DFT results

Formula  Symmetry  System  Method  Density of states within about 0.2 eV of the Fermi energy [states/eV per atom]
Ti2W3  C2/m  (100) face, 19.3 Å film  GGA-PBE  1.094